1. B7N6As in R3m: PET-OMat-S (machine-learned potential) formation energy from the elements -0.8 eV/atom
2. AlGa3Sc2N6 in Cmmm: GGA-PBEsol formation energy from the elements -0.9 eV/atom
3. MoWTaTi in Pmmm: HSE formation energy from the elements 0.0 eV/atom
4. AlZnHgSc in F-43m: HSE formation energy from the elements -0.2 eV/atom
5. CuPtTi4 in P4/mmm: HSE formation energy from the elements -0.4 eV/atom
6. Ti3Pb in P63/mmc: r2SCAN+rVV10 formation energy from the elements -0.1 eV/atom
7. Cu2Si in Cmcm: vdW-DF-cx formation energy from the elements 0.0 eV/atom
8. B19′ PdTi: HSE formation energy from the elements -0.6 eV/atom
9. ordered K3Au2Br0.5Cl0.5 in I4/mmm: HSE formation energy from the elements -0.8 eV/atom
10. Sn2TiS3Se3 in R3: LDA (remark: doubtful: it includes the strain energy of another functional's geometry) formation energy from the elements -0.6 eV/atom
11. GaEr2La in P4/mmm: r²SCAN (remark: doubtful) formation energy from the elements -0.4 eV/atom
12. Al2In2NAs3 in P-4m2: HSE formation energy from the elements -0.3 eV/atom
13. NiRh3Si8 in Pm-3m: r²SCAN formation energy from the elements -0.5 eV/atom
14. Nb2TaSi3C6 in P3m1: PET-MAD-S 1.6 (machine-learned potential) formation energy from the elements -0.1 eV/atom
15. Sn3Bi2As6 in R3m: r2SCAN+SOC formation energy from the elements 0.0 eV/atom
16. BiVZr in I4/mmm: HSE formation energy from the elements -0.3 eV/atom
17. InTlK2I4 in P2/m: MACE-MPA-0 (machine-learned potential) formation energy from the elements -1.2 eV/atom
18. B3AlP3As in Amm2: GGA-PBEsol formation energy from the elements -0.1 eV/atom
19. TlMgO6I in P312: GGA-PBEsol formation energy from the elements -1.1 eV/atom
20. TiCoAg in I4mm: LAK (remark: doubtful: it includes the strain energy of another functional's geometry) formation energy from the elements 0.2 eV/atom
21. AuGeSb in P3m1: r²SCAN formation energy from the elements 0.1 eV/atom
22. Na3In3Se2S4 in C2/m: GGA-PBEsol formation energy from the elements -0.9 eV/atom
23. AgCu in Fd-3m: PET-OMAD-S (machine-learned potential) formation energy from the elements 0.1 eV/atom
24. PbSnSeTe in Pmc2_1: rev-vdW-DF2 formation energy from the elements -0.4 eV/atom
25. Ge2N2O in Cmc21: optB86b-vdW formation energy from the elements -0.7 eV/atom
26. ordered Cd0.75Zn0.25Se0.25Te0.75 in R3m: GGA-PBEsol formation energy from the elements -0.4 eV/atom
27. Cu2Rh in P-62m: HSE (remark: doubtful) formation energy from the elements 0.1 eV/atom
28. SnNiLa in P4/nmm: optB88-vdW formation energy from the elements -0.4 eV/atom
29. LiGaS2 in I-42d: rev-vdW-DF2 formation energy from the elements -1.2 eV/atom
30. Cu2AlGaI8 in C2: r²SCAN formation energy from the elements -0.7 eV/atom
31. ScTiZr6Cu4 in I4mm: GGA-PBEsol formation energy from the elements -0.1 eV/atom
32. GeSi5 in P2/m: r²SCAN formation energy from the elements 0.0 eV/atom